Computed values

| Formula | Space group | Case | Functional | Result |
|---|---|---|---|---|
| HfMn2 | P63/mmc | (10-11) surface, ending in HfMn over Mn and, on the other side, ending in Hf over 2 Mn | r2SCAN | avg. surface energy γ_s 2.29 J m⁻²; directionally averaged mean tensile surface stress f 0.4 N/m |
| La2MgNi2(100) surface | P4/mbm | Mg-terminated, with Ni beneath and, on the other side, Ni-terminated, with La beneath | r2SCAN | avg. surface energy γ_s 0.99 J m⁻²; directionally averaged mean tensile surface stress f 1.1 N/m |
| Co3S4 | Fd-3m | (311) surface, ending in Co over 3 S and, on the other side, ending in 3 S over S | r2SCAN | avg. surface energy γ_s 1.09 J m⁻²; directionally averaged mean tensile surface stress f 0.1 N/m |
| La5Ru19P12 | P-62m | (11-20) surface, ending in 2 P over 2 Ru and, on the other side, ending in La over 2 Ru and 2 P | r2SCAN | avg. surface energy γ_s 1.92 J m⁻²; directionally averaged mean tensile surface stress f 1.4 N/m |
| YCu2O4(110) surface | I4_1/a | O-terminated, with Y beneath and, on the other side, O-terminated, with 2 Cu beneath | r2SCAN | avg. surface energy γ_s 1.61 J m⁻²; directionally averaged mean tensile surface stress f 1.0 N/m |
| TiSn3O8 | Immm | (011) surface, ending in 2 O over TiSn and, on the other side, ending in 2 O over 2 Sn | r2SCAN | avg. surface energy γ_s 1.31 J m⁻²; directionally averaged mean tensile surface stress f 1.3 N/m |
| Ta3Ni2Si(110) surface | Fd-3m | Ni-terminated, with 2 Ta beneath and, on the other side, Ta2Ni2Si-terminated, with Ni beneath | r2SCAN | avg. surface energy γ_s 2.78 J m⁻²; directionally averaged mean tensile surface stress f 2.5 N/m |
| selenium monosulfide(001) surface | P1 | terminated by half a plane of Se, with S, S, Se and Se beneath and, on the other side, terminated by half a plane of Se, with S, Se and Se beneath | r2SCAN+rVV10 | avg. surface energy γ_s 0.28 J m⁻²; offset of occupied surface levels above the VB edge 0.15 eV; directionally averaged mean tensile surface stress f 0.0 N/m |
| Sr6Pt(CN2)2N3(110) surface | P2_12_12 | terminated by 2 Sr, with N, C, Sr, N, 2 N, N, Sr, C, N, 2 Sr, Sr, N, Sr, N and 2 N beneath and, on the other side, Sr-terminated, with N, Sr, N and N beneath | r2SCAN | avg. surface energy γ_s 0.76 J m⁻²; directionally averaged mean tensile surface stress f 0.3 N/m |
| Ag2BeSiSe4(001) surface | I-4 | terminated by half a plane of AgBe, with 2 Se beneath | r2SCAN | avg. surface energy γ_s 0.49 J m⁻²; offset of occupied surface levels above the VB edge 0.44 eV; directionally averaged mean tensile surface stress f -0.2 N/m |
| CrGa(02-21) surface | R-3m | terminated by 2 Ga, with 2 Cr beneath | r2SCAN | avg. surface energy γ_s 1.49 J m⁻²; directionally averaged mean tensile surface stress f 0.4 N/m |
| NiGaCr4Se8(100) surface | F-43m | Ni-terminated, with Cr2Se4 beneath and, on the other side, Cr2Se4-terminated, with Ga beneath | r2SCAN | avg. surface energy γ_s 0.56 J m⁻²; directionally averaged mean tensile surface stress f 0.8 N/m |
| Fe2AlO4 spinel | Fd-3m | (110) surface, ending in FeO2 over FeAlO2 and, on the other side, ending in FeAlO2 over FeO2 | r2SCAN | avg. surface energy γ_s 1.62 J m⁻²; directionally averaged mean tensile surface stress f -0.2 N/m |
| Ba2LuIrO6 | Fm-3m | (111) surface, ending in Lu over BaO3 and, on the other side, ending in BaO3 over Ir | r2SCAN | avg. surface energy γ_s 1.70 J m⁻²; directionally averaged mean tensile surface stress f 0.9 N/m |
| Y3Mg2Au3In(011) surface | Amm2 | Y-terminated, with Y and Au beneath and, on the other side, Au-terminated, with Mg beneath | r2SCAN | avg. surface energy γ_s 1.21 J m⁻²; directionally averaged mean tensile surface stress f 0.6 N/m |
| Mg2TiO4 | P4122 | (001) surface, ending in half a plane of Mg over O | r2SCAN | avg. surface energy γ_s 1.20 J m⁻²; offset of occupied surface levels above the VB edge 0.35 eV; directionally averaged mean tensile surface stress f 1.4 N/m |